amorphous ternary oxide containing gallium and zinc in a mole ratio of 1 to 1, O atom (bonded to 2 Ga and 1 Zn; 2.49 Å from the defect) at interstitial H (charge -1; as H on metal; nearest metals Ga at 1.5 Å, Zn at 2.1 Å, Ga at 2.7 Å, Zn at 2.9 Å and Ga at 3.1 Å) / r2SCAN meta-GGA (remark: not checked against measurements; a learned potential made the glass; usually not the lowest form at this charge; without the cell's charged background, about 0.2 eV higher per unit of positive charge; with the core hole its sign may differ) / initial-state contribution to the O 1s binding energy shift from the average over O atoms in the defect-free film -0.39 eV / change in the atom's initial-state O 1s binding energy on introducing the defect -0.21 eV
O adatom on Ir(111) precovered with 7.8 CO per nm², cell cross-section 1.03 nm^2 / RPBE//rev-vdW-DF2 (remark: the same calculation in rev-vdW-DF2 missed its lab check on clean surfaces) / formation energy ΔEf with respect to gaseous H₂O and H₂ 1.25 eV / coverage-induced change in adsorption energy from the clean surface (positive if weaker) 0.40 eV
cubic zinc selenide, interstitial hydrogen (Hᵢ), N↑ − N↓ equivalent to 1 μB at q = 0 and 0 μB at q = -1 / HSE06 hybrid DFT (remark: one charge is never the lowest (negative U); such barriers missed their lab check, and real ones can be far lower) / classical electron trapping barrier from configuration-coordinate potential energy curves, defect charge 0 before capture 0.04 eV / Marcus-theory energy barrier to electron capture, initial charge 0 0.03 eV / Marcus barrier height for hole trapping at the defect with charge -1 0.02 eV
monoclinic ZrO2 in P21/c, C on O's site next to Ge on Zr's site, charge -1, spin 1/2, on the O site with 4 Zr at a mean 2.21 Å, about C1 symmetry, nucleus: O with 3 Zr at 2.04 to 2.15 Å, 2.71 Å from the atom with the most spin / DD-PBE0 on HSE06 geometries (remark: this charge is never the stable one) / isotropic ¹⁷O HFCC -7.60 MHz / ¹⁷O anisotropic hfi parameter (A∥ − a)/2 -2.65 MHz / CQ(¹⁷O) -1.10 MHz / Voronoi spin population of the atom 0.017 electrons
glassy phosphosilicate network of composition Si₃₂P₄O₇₄ with 0.125 P atoms per Si, reaction P-O + H2S → P-SH + H-O of one molecule with one P-O bond, one 1.59 Å target bond screened for a low TS and a low product, attacked P coordinated by 4 O, leaving O coordinated by 1 P and 1 Si at 136° to the bond / r2SCAN+rVV10 (remark: this method missed its lab check on reaction energies; the glass is a bond-switching model) / ΔE_rxn (vs. free molecule + empty glass, negative = favourable) -0.16 eV
NiCl₂ on CH₃-precovered (7.6 nm⁻²) Ni-terminated δ-Ni₂Si(100), b<a<c, cell cross-section 1.05 nm^2 / rev-vdW-DF2 (remark: the search may have missed a lower arrangement of the layer) / shortest interfacial Ni–Si bond, adsorbate Ni to surface Si 2.20 Å / shortest bond from adsorbate Ni to surface Ni 2.43 Å / shortest interfacial Cl–Ni bond, adsorbate Cl to surface Ni 2.23 Å / longest intra-adsorbate Ni-Cl bond length 2.25 Å
a-HfO₂ (6.7 OH/nm²), Si atom (bonded to 2 H and 2 N) of intact adsorbed SiH2(NMe2)2, θ = 0.84 nm⁻² / PBEsol ΔSCF on r2SCAN+rVV10 geometries (remark: its lab check passed, but had no case like this; one small patch, and a learned potential made the glass) / Si 2p3/2 binding energy (referenced to the vacuum level of the adsorbate-free surface, calibrated to one measured line) 105.75 eV
gas-phase dissociation P(NEtMe)2(OH) → P(NEtMe)(OH) + NEtMe / PBE0-D3(BJ)//ωB97X-D3(BJ) (remark: not checked against measurements) / D_0 2.89 eV